First-principles data

Compound  Case  Functional  Remark  E_seg(5→adatom) (negative = favourable) [eV]  ΔE(5 → 1, adatom-bearing site) for segregation between atomic layers (negative if favourable) [eV]  Fifth-to-third atomic layer segregation energy ΔE_seg (negative when energetically favored) [eV]
clean In-adatom InN(0001)-(2×2) surface  neutral Sn atom on In's site, A = 1.30 nm² per surface cell  r2SCAN+rVV10  this method missed its lab check; the polar slab has an unscreened field  -0.43  -0.56  -0.27